Computed values

## TlAlSe2 (I4/mcm), +2.25% biaxial strain in the (100) plane
GGA-PBEsol results
total energy per atom referenced to zero strain: 5.876 meV/atom
mean in-plane stress σ∥ (positive = tensile): 1.593 GPa

## TiTaW2Co12 (#38), +0.75% biaxial strain in the (001) plane
PET-OMat-S (machine-learned potential) results
total energy per atom referenced to zero strain: 1.939 meV/atom
mean in-plane stress σ∥ (positive = tensile): 3.512 GPa

## Bi2WO6 (#64), +2% uniaxial strain along [001], other dimensions held
PET-OMat-S (machine-learned potential) results
total energy per atom referenced to zero strain: 4.325 meV/atom
longitudinal stress in uniaxial tension (+) or compression (−): 4.881 GPa

## Li2GeMoO6 (R-3), +4.5% shear strain between [11-20] and [1-100]
optB88-vdW results
total energy per atom referenced to zero strain: 6.891 meV/atom
shearing stress: 4.936 GPa

## MgZn2O3 (Imm2), +1.6% biaxial strain in the (001) plane, other dimensions held
DFT-LDA results
total energy per atom referenced to zero strain: 5.574 meV/atom
mean in-plane stress σ∥ (positive = tensile): 4.699 GPa

## KCd4P3 (R-3m), +1.5% biaxial strain in the (0001) plane
GGA-PBEsol results
total energy per atom referenced to zero strain: 3.571 meV/atom
mean in-plane stress σ∥ (positive = tensile): 1.535 GPa

## LiBiTi2O6 (R3), +2% biaxial strain in the (0001) plane, other dimensions held
SevenNet-0 (machine-learned potential) results
total energy per atom referenced to zero strain: 7.056 meV/atom
mean in-plane stress σ∥ (positive = tensile): 4.613 GPa

## MoSeTe (#160), -1% biaxial strain in the (0001) plane
PET-OMat-S+D3(BJ) (machine-learned potential) results
total energy per atom referenced to zero strain: 2.761 meV/atom
mean in-plane stress σ∥ (positive = tensile): -1.939 GPa

## CaTiMoO6 (#149), +2% uniaxial strain along [0001]
PET-MAD-S 1.6 (machine-learned potential) results
total energy per atom referenced to zero strain: 1.368 meV/atom
longitudinal stress in uniaxial tension (+) or compression (−): 1.710 GPa

## Ga2NP (#8), +0.5% uniaxial strain along [001]
GGA-PBEsol results
total energy per atom referenced to zero strain: 0.149 meV/atom
longitudinal stress in uniaxial tension (+) or compression (−): 0.871 GPa

## Ga2InP2As (#44), -1.6% uniaxial strain along [100]
GFN1-xTB (tight binding) results
total energy per atom referenced to zero strain: 1.767 meV/atom
longitudinal stress in uniaxial tension (+) or compression (−): -1.501 GPa

## CoCuAl3 (P3m1), -2% biaxial strain in the (11-20) plane
CHGNet 0.3.0 (machine-learned potential) results
total energy per atom referenced to zero strain: 5.061 meV/atom
mean in-plane stress σ∥ (positive = tensile): -3.007 GPa